Computed values

compound; symmetry; case; theory; remark; net moment [μB/atom]; experimental value
potassium nickel oxide K2NiO2; I4/mmm; -; WC; -; 0.40; -
vanadium sulfide VS2; -; 2D sheet; RPBE; -; 0.32; -
Cr2PAs; Pmn21; +1% uniaxial strain along [010]; TPSS; -; 0.45; -
niobium molybdenum oxide NbMoO5; Amm2; -2.25% biaxial strain in the (001) plane, other dimensions held; DFT-PBE; doubtful; 0.04; -
B2 CoTi; -; -; SCAN; -; 0.45; -
WCo2 intermetallic; P-3m1; -; PW91; doubtful; 0.24; -
CoPd; Pm-3m; -; revPBE; -; 1.12; CoPd (phase not stated): saturation moment per atom = 1.16 μB
Co; Fm-3m; -; DFT (LDA); -; 1.59; saturation moment per atom = 1.7 μB (fcc, bulk phase value)
FeCoCuPb; F-43m; -; DFT-PBE; -; 1.00; -
CoCuHg2; P4/mmm; -; BLYP; -; 0.28; -
C1b NiMnSb; -; -; DFT-PBE; -; 1.33; saturation moment per atom = 1.28 μB (C1b)
manganese rhodium nickel germanide MnRhNiGe; F-43m; on the lattice of MnRhNiSn; RPBE; -; 1.19; -